DFT results

When the (131) face of α-iron tetraphosphide (outermost layer 7 P, subsurface 5 P) is calculated with r2SCAN, the half the trace of the surface stress tensor (tensile positive) is 0.7 N/m. When the (010) face of Pb2UTeO8 (P21/c) (outermost layer O, subsurface Pb) is calculated with r2SCAN, the half the trace of the surface stress tensor (tensile positive) is 0.3 N/m. When the (0001) face of C40 vanadium disilicide (P6422) (outermost layer VSi2, subsurface VSi2) is calculated with r2SCAN, the half the trace of the surface stress tensor (tensile positive) is 3.4 N/m. We ran r2SCAN on the (001) face of Ti3C2N (Immm) (outermost layer half a plane of TiN, subsurface TiC) and found that its half the trace of the surface stress tensor (tensile positive) is 0.7 N/m. We ran r2SCAN+rVV10 on the (110) face of Cs4TlSbCl12 (I41/amd) (outermost layer half a plane of Cl, subsurface 2 Cl, 2 Cs, TlSbCl4, 2 Cs, 2 Cl and 4 Cl) and found that its half the trace of the surface stress tensor (tensile positive) is 0.0 N/m. We ran r2SCAN on the (010) surface of CuGe2As3 (Cc) (ending in CuGeAs2 over Ge2As2) and found that its half the trace of the surface stress tensor (tensile positive) is -0.1 N/m. We ran r2SCAN+rVV10 on the (105) surface of Y2CoC (Immm) (ending in Y over CoC) and found that its half the trace of the surface stress tensor (tensile positive) is 0.8 N/m. When the (111) surface of BaVO3 (Pm-3m) (ending in half a plane of V over BaO3) is calculated with r2SCAN, the half the trace of the surface stress tensor (tensile positive) is -2.9 N/m. We ran r2SCAN on the (12-32) face of CaBi3O6 (R-3) (outermost layer Bi, subsurface Bi and O) and found that its half the trace of the surface stress tensor (tensile positive) is -0.1 N/m. When the (001) face of nickel monoboride (I41/amd) (outermost layer Ni, subsurface B) is calculated with r2SCAN, the half the trace of the surface stress tensor (tensile positive) is 2.3 N/m. We ran r2SCAN on the (20-1) face of CoV2Se4 (C2/m) (outermost layer Se, subsurface VSe) and found that its half the trace of the surface stress tensor (tensile positive) is 1.1 N/m. When the (103) face of BaSr2O3 (Immm) (outermost layer BaSr2O3, subsurface BaSr2O3) is calculated with r2SCAN, the half the trace of the surface stress tensor (tensile positive) is 1.7 N/m. We ran r2SCAN on the (001) face of alpha-Sr2VO4 (outermost layer O, subsurface Sr) and found that its half the trace of the surface stress tensor (tensile positive) is 1.3 N/m. We ran r2SCAN+rVV10 on the (110) face of rock salt barium telluride (Fm-3m) (outermost layer half a plane of BaTe, subsurface BaTe) and found that its half the trace of the surface stress tensor (tensile positive) is 0.3 N/m. When the (110) face of V5CrSi2 (P-4m2) (outermost layer half a plane of Si, subsurface 2 V) is calculated with r2SCAN, the half the trace of the surface stress tensor (tensile positive) is 1.8 N/m. When the (010) face of LaPdSn2 (Cmcm) (outermost layer Sn, subsurface La) is calculated with r2SCAN, the half the trace of the surface stress tensor (tensile positive) is 1.1 N/m.